gas-phase dissociative electron attachment e⁻ + Ni(CO)3(NMe3) → Ni(CO)2(NMe3)⁻ + CO
functional: r2SCAN-D4//ωB97X-D3(BJ)
remark: not checked against measurements; the double hybrid and the other functionals disagree
thermodynamic threshold (T = 0 K): 1.21 eV

low-cristobalite SiO2(101) carrying 4.9 single silanol (≡Si–OH) sites per nm², etch step (*O)TiF3 + HF(g) → *OH + TiF4(g) (HF breaking the last Ti-O back bond; once the site has reacted with 2 HF; Ti in place of the reacting Si atom; the site also has a dative bond to *OH), cell area 1.63 nm²
functional: r2SCAN+rVV10
remark: this method missed its lab check on barriers; a better way to the gas may need less; a higher saddle may lie on the way
overall energy barrier (largest increase from any state to a subsequent one, including desorption): 1.05 eV

gaseous W(CO)2(PH3), name: dicarbonyl(phosphine)tungsten
functional: binary-encounter-Bethe (BEB) theory on Hartree-Fock orbitals with an ωB97M-V threshold
remark: not checked against measurements; Hartree-Fock's electronic state may differ from DFT's
Maxwellian-averaged ionization rate coefficient at an electron temperature of 2 eV: 1.9e-15 m³/s
Maxwellian-averaged ionization rate coefficient at an electron temperature of 3 eV: 9.1e-15 m³/s
Maxwellian-averaged ionization rate coefficient at an electron temperature of 5 eV: 3.8e-14 m³/s
Maxwellian-averaged ionization rate coefficient at an electron temperature of 10 eV: 1.5e-13 m³/s

rutile-type TiO2 with 1 substitutional Al on the Ti sublattice and 1 interstitial H per 8-formula-unit cell, most stable structure found, P1 symmetry, (110) film epitaxially constrained to RuO2, axes referred to ideal rutile with a ≤ b
functional: DFT (PBEsol)
remark: the same calculation in PBEsol on the r2SCAN+rVV10 structure missed its lab check
aa component of the electronic dielectric tensor: 6.50
high-frequency dielectric constant along b: 6.62
high-frequency dielectric constant along c: 7.14

antipolar orthorhombic (Pbca) Hf0.5Zr0.5O2 with Cd on 6.25% of the cation sites and compensating vacancies on 3.12% of the O sites, stress-free, one quasi-random Hf15Zr15Cd2O62 cell
functional: HSE06 on r2SCAN+rVV10 geometries
remark: not checked against measurements
highest occupied level relative to that of the polar Pca2_1 phase, aligned at the anions: -0.15 eV
conduction band minimum relative to that of the polar Pca21 phase (aligned at the anions): 0.01 eV

ZnO (space group P63mc), Be on Zn's site at the I1 stacking fault on (0001), charge 0
functional: PBEsol on r2SCAN geometries
remark: not checked against measurements
E_seg at the site nearest the fault plane, negative for binding: 0.013 eV
ΔE_seg (most favorable site near the fault, negative = segregation favored): 0.000 eV

ligand-exchange intermediate for NiCl2(g) + BH3(g) → NiHCl(g) + BH2Cl(g), triplet PES, product bonds already made and reactant bonds still in place
functional: ωB97X-D3(BJ)
B-Cl internuclear distance for the bond formed in going from reactants to products: 1.90 Å
Mayer bond index of the B-Cl bond that the reaction creates: 0.88

beta-SiC, Hf_C defect
functional: HSE06 hybrid DFT
remark: spin-orbit coupling matters here, and is left out; less sure for a partly filled d or f shell; a charge may not be stable
E(0/+) - E_VBM: 1.70 eV
E_CBM - E(0/+): 0.52 eV

inward diffusion of N at the Si-terminated tetragonal MoSi2(112) surface, the most weakly bound atom of an adsorbed layer of 4.8 N atoms/nm² (4 per cell), with the others left on the surface, from its most stable site on the surface to that up to 2.15 Å deep
functional: RPBE on rescaled rev-vdW-DF2 geometries
remark: not checked against measurements
Ea (overall, without ZPE): 2.09 eV

Pca2_1 ZrO2 (100) slab in vacuum (6 cation layers), polar axis along c, each face with 1 × (2 N substituted for 3 O) per 26 Å² surface cell
functional: one-shot HSE06 on r2SCAN+rVV10 orbitals and geometries
remark: not checked against measurements
E_surf (mean of both faces, relative to the crystal and free NH3 and H2O at 0 K): 4.77 J/m²
relative energy (references: monoclinic P21/c bulk, free NH3 and free H2O, 0 K): 1339.1 meV per cation
E_rel of the parent crystal (reference: bulk monoclinic P21/c): 62.4 meV per cation
reaction energy per 3 O replaced by 2 N in the bare film, consuming NH3 and releasing H2O (negative if favorable): 5.456 eV
shift in bulk-based ionization potential from the bare-slab value (averaged over both surfaces): -0.24 eV

W(110) (clean surface), ordered monolayer of the amine C4H11N (R-NH2 → RNH2*, R = butyl), 4.72 molecules/nm², 1 per cell
functional: BEEF-vdW on rev-vdW-DF2 geometries
remark: this kind of calculation missed its lab check; such changes were mostly too negative
work function difference (coated minus uncoated): -2.91 eV

the reaction CH3CNC* → CH2CNC* + H* on Rh(111)
functional: harmonic transition-state theory on rev-vdW-DF2
remark: this method missed its lab check on barriers
log10 of the rate constant of the forward reaction in s⁻¹ at 200 °C: 7.1
log10 of the rate constant of the forward reaction in s⁻¹ at 300 °C: 7.9
log10 of the rate constant of the forward reaction in s⁻¹ at 400 °C: 8.5
log₁₀(k_−1/s⁻¹), reverse step, per site with θ = 1 for each reacting adsorbate, T = 300 °C: 7.7

non-crystalline InGaZnO4, In atom (bonded to 4 O; to 5 O without the defect; 3.62 Å from the defect) at an O vacancy holding one H (charge -1; as H on metal; the missing O was bonded to 2 In and 1 Zn; nearest metals In at 1.9 Å, Zn at 2.2 Å, In at 2.2 Å, Ga at 3.3 Å and Ga at 3.6 Å)
functional: r2SCAN meta-GGA
remark: not checked against measurements; a learned potential made the glass; it may ionize in a larger cell; metals trap two of the electrons, and in HSE06 such forms are almost never as stable as charge +1; includes a lasting rearrangement of the glass; without the cell's charged background, about 0.2 eV higher per unit of positive charge; with the core hole its sign may differ
initial-state indium 1s core-electron binding energy minus its mean value in the film without defects: -0.09 eV
change in the atom's initial-state In 1s binding energy on introducing the defect: -0.16 eV

a single Mo adatom on Ru(0001) with a quarter monolayer of Cl
functional: r2SCAN+rVV10
remark: this method missed its lab check on metal adatoms; the slab's magnetism may be an artefact; the added element's arrangement is assumed
adatom adsorption energy, E_ads = E(slab+atom) − E(slab) − E(atom): -5.515 eV

surface reaction Al(C2H5)Cl_ads → AlCl_ads + C2H5_ads on RuAl(100), Al termination
functional: rev-vdW-DF2
TS Al···C distance (bond cleavage): 3.93 Å
magnitude of the TS imaginary frequency with the slab atoms held fixed: 37 cm⁻¹
Bader charge on the adsorbate in the transition state (net): -1.28 e
ΔZPE‡ (forward): -0.05 eV

clean Ru(0001) compared with amorphous SiO2 with an OH density of 4.1 nm⁻², initial uptake of (1-ethyl-1,4-cyclohexadiene)(ethylbenzene)ruthenium after the inhibitor butylphosphonic acid (100 Pa; a full layer wherever it stays), p_precursor = 10 Pa
functional: transition-state theory on rev-vdW-DF2//r2SCAN+rVV10 (no better than guessing on published processes)
remark: this method missed its lab check on sticking probabilities; first steps on ideal surfaces, not a film's selectivity; one patch of a glass that a learned potential made; the reference surface relaxed to a lower form; the slab has a lower form; this approach missed its lab check on selectivity; uptake on Ru(0001) may be too low; uptake on SiO2 may be too low
log10 uptake rate on Ru(0001) minus log10 uptake rate on SiO2 at 150 °C: -46.7
log10 uptake rate on Ru(0001) minus log10 uptake rate on SiO2 at 250 °C: -38.6

S substituting for Al at the metastable form of the coincidence interface of NiAl(110) with N-terminated wurtzite AlN(000-1), A = 0.93 nm² per solute, coincidence lattice of 8:11 surface meshes, azimuthal rotation 12.4°, AlN strained by 3.7% and -2.7%
functional: r2SCAN meta-GGA
remark: not checked against measurements; an idealized interface, with no sites tried inside the AlN; the clean interface may be only metastable; the conductor would break within itself first; the fracture surfaces are metastable
free surface segregation energy, bulk NiAl substitutional site → NiAl fracture surface (negative when surface-bound): -3.56 eV

SiI4 on an otherwise clean Co(0001) surface, coverage 1.19 per nm², reacted: split into Si (on Co) and 4 × I (on Co), 4 I-Si bonds opened
functional: vdW-DF2
shortest bond length between an Si atom of the adsorbate and an Co atom of the surface: 2.27 Å

Co(tmeda)Cl2 adsorbed on Co/Si-terminated CoSi(100) precovered with 16.6 Si per nm², 1.56 nm² cell, tmeda: tetramethylethylenediamine
functional: r2SCAN+rVV10//rev-vdW-DF2
remark: the same calculation in rev-vdW-DF2 missed its lab check on clean surfaces; the surface itself rearranges; the layer rearranges into a lower form than its reference; an adsorbed state may be short-lived; the energy of spin polarization is rev-vdW-DF2's; the slab's lower magnetic state isn't used; it binds differently on the clean surface
change in adsorption energy relative to the clean surface (positive = weaker binding): 1.01 eV

bare cubic TaN(100), distorted, surface Ta atom (bonded to 5 N, and to N of the adsorbate; 0.5 Å below the adsorbate-free surface's top heavy atom; one of 2 alike) beside intact adsorbed NH2, coverage 0.65 per nm²
functional: r2SCAN ΔSCF on r2SCAN+rVV10 geometries
remark: its lab check passed, but had no case like this; the thin slab distorts; the surface is metastable, as it has a lower form; the slab is probably too thin, so it may be 0.4 eV off; its calibration, in a metal, may not carry over
binding energy Eb of the tantalum 4f7/2 level with respect to the Fermi energy after calibration to one experimental line: 23.78 eV

amorphous indium-zinc oxide (1:2 In:Zn), Zn atom (neighbours O at 1.98, 2.02, 2.03 and 2.26 Å; H at 1.71 Å; nearest metal Zn at 3.05 Å; 1.71 Å from the defect) at an O vacancy holding two H (charge +1; as two H on metals; the missing O was bonded to 1 In and 3 Zn; nearest metals Zn at 1.7 Å, In at 1.9 Å, Zn at 2.2 Å, Zn at 2.7 Å and In at 3.2 Å)
functional: r2SCAN meta-GGA
remark: a learned potential made the glass; the isotropic part lacks core polarization; this form is never the stable one in HSE06
zinc-67 isotropic hyperfine constant: -11.1 MHz
⁶⁷Zn HFC tensor principal value of least magnitude: -0.3 MHz
⁶⁷Zn hyperfine principal value (intermediate in magnitude): -13.9 MHz
principal ⁶⁷Zn HFCC (largest in magnitude): -19.2 MHz

the gas-phase reaction Hf(iPr)(NMe2)3 → Hf(NMe2)3 + iPr
functional: ωB97M-V//PBE0-D3(BJ)
remark: not checked against measurements
bond dissociation energy at 298 K (as an enthalpy): 297.4 kJ mol⁻¹
ΔrG (298 K, 1 bar): 241 kJ mol⁻¹
ΔrG (500 K, 1 bar): 201 kJ mol⁻¹
ΔrG (700 K, 1 bar): 162 kJ mol⁻¹

sapphire (Al2O3), C_i defect, net spin moment: 1 μB for charge +3, 0 μB for charge +2
functional: DD-r2SCAN
remark: the same atoms are lower as another defect; such values missed their lab check
reorganisation energy λ for q = +3, starting at the q = +2 equilibrium geometry: 2.65 eV
Huang–Rhys factor S for relaxation in charge state +3 from the geometry of charge state +2: 56
effective vibrational quantum ħΩ at charge +3 along the generalized coordinate Q between charge states +3 and +2: 43 meV
reorganisation energy λ for q = +2, starting at the q = +3 equilibrium geometry: 2.94 eV
Huang–Rhys factor S for relaxation in charge state +2 from the geometry of charge state +3: 49
effective vibrational quantum ħΩ at charge +2 along the generalized coordinate Q between charge states +3 and +2: 56 meV

β-Si3N4 (space group P63/m), Al on Si's site, charge 0, spin 1/2, about Cs symmetry, nucleus: Si with 4 N at 1.72 to 1.77 Å, 1.77 Å from the atom with the most spin, mean of 2 alike
functional: DD-PBE0 on HSE06 geometries
net spin within the atom's Voronoi cell: 0.001 electrons